Computed values

We ran LDA on r2SCAN+rVV10 geometries on a shorted capacitor of polar (Pca21) Hf0.5Zr0.5O2 (001) between Ti-ended TiN(111) electrodes (8 cation planes thick, ordered alloy, rock-salt TiN strained to fit the film, abrupt single-domain model, polarization counted from cubic fluorite, polarized from bottom to top, with one O vacancy between cation planes 7 and 8 from the bottom, on a site that is fourfold in the bulk, one per 79 Å², neutral cell) (remark: not checked against measurements; the film became distorted at an interface) and found that its VFE (uncorrected, relative to O₂ at 0 K) is 5.97 eV. When a shorted capacitor of polar (Pca21) Hf0.5Zr0.5O2 (111) between Ru(0001) electrodes (6 cation planes thick, ordered alloy, hcp Ru strained to fit the film, abrupt single-domain model, polarization counted from cubic fluorite, polarized from bottom to top, with one O vacancy just under cation plane 2 from the bottom (by its place in the cubic fluorite), on a site that is threefold in the bulk, one per 45 Å², neutral cell) is calculated with r2SCAN+rVV10 (remark: not checked against measurements; the defect is spread over several sites), the VFE (uncorrected, relative to O₂ at 0 K) is 5.25 eV, the Bader electron transfer ΔN (defect → bottom-electrode atoms) is 0.88 and the electron donation from the defect to the top electrode (TE) atoms by Bader partitioning is 0.02. When a shorted Hf₀.₅Zr₀.₅O₂-based FeCAP (Pca21 phase, (111) orientation) with Rh(111) electrodes (6 cation planes thick, ordered alloy, fcc Rh strained to fit the film, abrupt single-domain model, polarization counted from cubic fluorite, polarized from bottom to top, with one O vacancy just above cation plane 1 from the bottom (by its place in the cubic fluorite), on a site that is fourfold in the bulk, one per 45 Å², neutral cell) is calculated with r2SCAN+rVV10 (remark: not checked against measurements), the VFE (uncorrected, relative to O₂ at 0 K) is 4.31 eV, the Bader electron transfer ΔN (defect → bottom-electrode atoms) is 0.84 and the electron donation from the defect to the top electrode (TE) atoms by Bader partitioning is 0.04. When a shorted capacitor of polar (Pca21) Hf0.5Zr0.5O2 (001) between Ta-ended TaN(111) electrodes (8 cation planes thick, ordered alloy, rock-salt TaN strained to fit the film, abrupt single-domain model, polarization counted from cubic fluorite, polarized from bottom to top, with one O vacancy in the outermost layer at the bottom interface, one per 79 Å², neutral cell) is calculated with PBEsol on r2SCAN+rVV10 geometries (remark: not checked against measurements; an electrode reconstructed; includes a change in the film far from the defect; includes the electrode's rearranging), the VFE (uncorrected, relative to O₂ at 0 K) is 4.70 eV.